monoclinic WMn2 [No. 12] / PBEsol / D_calc 13.00 g cm⁻³ / average nearest-neighbor distance 2.487 Å / unit-cell parameter a 9.438 Å / unit-cell edge length b 2.968 Å / c 5.643 Å / β (conventional cell) 108.3 °
CdAl2GeN4 [I-42m] / r2SCAN / D_calc 5.238 g cm⁻³ / average nearest-neighbor distance 1.923 Å / unit-cell parameter a 4.621 Å / c 8.759 Å / average Cd-site bond length (4 nearest neighbors) 2.209 Å